First-principles data

When Cs₄Sb₂I₃Cl₉ [P4mm, tetragonal] is calculated with HSEsol, the total magnetic moment per atom is 0.00 μB/atom.
We ran r2SCAN+rVV10 on K₃Ag₃Bi₂ [R3̄m, rhombohedral] and found that its total magnetic moment per atom is 0.00 μB/atom.
When K₂CrSe₂ [Cmc2₁, orthorhombic] is calculated with PBE, the total magnetic moment per atom is 0.00 μB/atom.
When Zr8H9 [F-43m] is calculated with r2SCAN, the total magnetic moment per atom is 0.00 μB/atom.
We ran r2SCAN on Ba₂TiTaO₆ [Fm3̄m, cubic] (remark: the magnetic order is undecided) and found that its total magnetic moment per atom is 0.00 μB/atom.
In the lab, MnNiSi (Pnma) shows a saturation moment per atom of 0.773 μB (300 K, at 20 kOe). We ran r2SCAN on MnNiSi [F4̄3m, cubic] and found that its total magnetic moment per atom is 1.05 μB/atom.
We ran r2SCAN+D4 on AuOBr [P21/c] and found that its total magnetic moment per atom is 0.00 μB/atom.
We ran r2SCAN on EuGaGe [P63/mmc] and found that its total magnetic moment per atom is 0.00 μB/atom.
We ran r2SCAN on HoGa₃ [R3̄m, rhombohedral] (remark: 4f moments left out) and found that its total magnetic moment per atom is 0.00 μB/atom.
We ran r2SCAN on BaCdH₄ [I4̄2m, tetragonal] and found that its total magnetic moment per atom is 0.00 μB/atom.
We ran r2SCAN on Mn5O6 [C2] (remark: the magnetic order is undecided) and found that its total magnetic moment per atom is 0.00 μB/atom.
When TlZnCl4 [P-3] is calculated with r2SCAN, the total magnetic moment per atom is 0.00 μB/atom.